Computed values

Task: estimate the r²SCAN+rVV10 result for the removal of one surface atom as SiHF2(g) on H-terminated Si(111) (one H per top Si atom) with 1.7 HF per nm² adsorbed (1.15 nm² supercell) (remark: not checked against measurements; a rebuilt layer, which a real surface needn't reach; an upper bound).
Answer: energy of removal at the most favourable site found, using surface ligands where any are needed 3.09 eV